DFT results

crystal & case & theory & solute-to-nearest-Mo distance for the Mn solute [Å] & Bader partial charge of the Mn impurity atom [e] & Hirshfeld magnetic moment on the Mn solute atom [μ_B] & Mn solute Voronoi volume [Å³] \\
\hline
manganese at the Σ13 (510)[001] symmetric tilt boundary of body-centered cubic Mo & ground-state solute position, one solute per 0.76 nm² of boundary & r2SCAN meta-GGA & 2.50 & 0.05 & 2.88 & 15.4 \\